Simulation summary

* Rb2NiI5 in I4mm, #107: r2SCAN+U+rVV10 site moments (Ni) 1.30 μB